compound	system	method	remark	result
gaseous AlH(CF3)	name: hydrido(trifluoromethyl)aluminium	G0W0@ωB97X-D3(BJ)//ωB97X-D3(BJ)	not checked against measurements	binding energy of the occupied level numbered 13 from the HOMO, degenerate sets counted once 40.0 eV
gaseous Ru(OMe)3	name: trimethoxoruthenium	G0W0@ωB97X-D3(BJ)//ωB97X-D3(BJ)	not checked against measurements	binding energy of the occupied level numbered 13 from the HOMO, degenerate sets counted once 15.8 eV; binding energy of the occupied level numbered 14 from the HOMO, degenerate sets counted once 21.9 eV; binding energy of the occupied level numbered 15 from the HOMO, degenerate sets counted once 30.2 eV
gaseous PCl2(OtBu)	name: (tert-butoxy)dichlorophosphine	G0W0@ωB97X-D3(BJ)//ωB97X-D3(BJ)	-	binding energy of the occupied level numbered 13 from the HOMO, degenerate sets counted once 14.8 eV; binding energy of the occupied level numbered 14 from the HOMO, degenerate sets counted once 15.0 eV; binding energy of the occupied level numbered 15 from the HOMO, degenerate sets counted once 16.1 eV; binding energy of the occupied level numbered 16 from the HOMO, degenerate sets counted once 16.7 eV; binding energy of the occupied level numbered 17 from the HOMO, degenerate sets counted once 18.0 eV
gaseous Mo(CO)5(OH2)	name: aquapentacarbonylmolybdenum	G0W0@ωB97X-D3(BJ)//ωB97X-D3(BJ)	not checked against measurements	binding energy of the occupied level numbered 13 from the HOMO, degenerate sets counted once 20.5 eV; binding energy of the occupied level numbered 14 from the HOMO, degenerate sets counted once 33.4 eV; binding energy of the occupied level numbered 15 from the HOMO, degenerate sets counted once 34.3 eV
gaseous Ni(CO)3(NMe3)	name: tricarbonyl(trimethylamine)nickel	G0W0@ωB97X-D3(BJ)//ωB97X-D3(BJ)	not checked against measurements	binding energy of the occupied level numbered 13 from the HOMO, degenerate sets counted once 18.7 eV; binding energy of the occupied level numbered 14 from the HOMO, degenerate sets counted once 20.5 eV; binding energy of the occupied level numbered 15 from the HOMO, degenerate sets counted once 23.6 eV; binding energy of the occupied level numbered 16 from the HOMO, degenerate sets counted once 29.4 eV; binding energy of the occupied level numbered 17 from the HOMO, degenerate sets counted once 34.3 eV
gaseous WSF3	name: trifluorosulfidotungsten	G0W0@ωB97X-D3(BJ)//ωB97X-D3(BJ)	not checked against measurements	binding energy of the occupied level numbered 13 from the HOMO, degenerate sets counted once 36.9 eV
gaseous Si(OMe)3(O2CH)	name: (formato)trimethoxysilane	G0W0@ωB97X-D3(BJ)//ωB97X-D3(BJ)	-	binding energy of the occupied level numbered 13 from the HOMO, degenerate sets counted once 16.8 eV; binding energy of the occupied level numbered 14 from the HOMO, degenerate sets counted once 17.8 eV; binding energy of the occupied level numbered 15 from the HOMO, degenerate sets counted once 18.3 eV
gaseous Ge(tBu)Cl3	name: (tert-butyl)trichlorogermane	G0W0@ωB97X-D3(BJ)//ωB97X-D3(BJ)	not checked against measurements	binding energy of the occupied level numbered 13 from the HOMO, degenerate sets counted once 22.9 eV; binding energy of the occupied level numbered 14 from the HOMO, degenerate sets counted once 24.9 eV; binding energy of the occupied level numbered 15 from the HOMO, degenerate sets counted once 25.7 eV; binding energy of the occupied level numbered 16 from the HOMO, degenerate sets counted once 26.3 eV